Computed values

We ran DFT-r2SCAN on Ho2C2Te (space group #15) and found that its shear modulus is 41 GPa and its Young's modulus (Y) is 105 GPa.
We ran HSE06, with r²SCAN's spin-orbit correction on NaSrLaBr6 (space group P3) (wavelength: 193, thickness: 1000, diameter: 30, bias: 2, gap: HSE06, bands: hse06) and found that its computed bandgap of the photodiode absorber is 4.97 eV.